Simulation summary

Compound & Symmetry & Functional & Result & expt. \\
\hline
CuZn2InSe4 & I-42m & r2SCAN+rVV10 & ρ$_{calc}$ 5.56 g/cm^3; energy above the lowest-energy combination of other phases 5 meV per atom; crystal binding energy relative to isolated atoms 3.28 eV/atom & - \\
tetragonal GdCo$_{2}$Ge$_{2}$ & I4/mmm, no. 139 & DFT-r2SCAN & ρ$_{calc}$ 8.88 g/cm^3; energy above the lowest-energy combination of other phases -41 meV per atom; crystal binding energy relative to isolated atoms 4.76 eV/atom; total DOS at the Fermi energy 0.49 per eV per atom & - \\
MnSnTeO6 & P321 & r2SCAN+U & ρ$_{calc}$ 6.10 g/cm^3; energy above the lowest-energy combination of other phases -8 meV per atom & - \\
monoclinic Tl$_{2}$Te$_{3}$ & C2/c, no. 15 & r2SCAN+rVV10 & ρ$_{calc}$ 7.84 g/cm^3; energy above the lowest-energy combination of other phases -3 meV per atom; crystal binding energy relative to isolated atoms 2.65 eV/atom & Tl2Te3 (monoclinic, Cc): density 7.988 g/cm³ (X-ray density, X-ray diffraction) \\
monoclinic ZrWO$_{4}$ & P2/c, no. 13 & r2SCAN+rVV10 & ρ$_{calc}$ 7.86 g/cm^3; energy above the lowest-energy combination of other phases 223 meV per atom; crystal binding energy relative to isolated atoms 7.05 eV/atom & - \\
triclinic Ba$_{7}$PbLa$_{16}$Cu$_{4}$Pt$_{4}$O$_{40}$ & P1, no. 1 & r2SCAN+U & ρ$_{calc}$ 7.52 g/cm^3; energy above the lowest-energy combination of other phases 15 meV per atom & - \\
monoclinic ordered In$_{0.25}$Ga$_{0.75}$N & Cm, no. 8 & r2SCAN+rVV10 & ρ$_{calc}$ 6.42 g/cm^3; energy above the lowest-energy combination of other phases 54 meV per atom; crystal binding energy relative to isolated atoms 4.38 eV/atom & - \\
trigonal GaSnSb & P$\bar{3}$m1, no. 164 & r2SCAN+rVV10 & ρ$_{calc}$ 5.57 g/cm^3; energy above the lowest-energy combination of other phases 70 meV per atom; crystal binding energy relative to isolated atoms 3.17 eV/atom; total DOS at the Fermi energy 0.00 per eV per atom & - \\